Q: What does r2SCAN+rVV10 give for VWSe2S2 (P-6m2, hexagonal) (at 300 K)?
A: The frequency below which phonons contribute 50% of κL in 100 nm grains is 100 cm-1 and the frequency below which phonons contribute 90% of κL in 100 nm grains is 146 cm-1.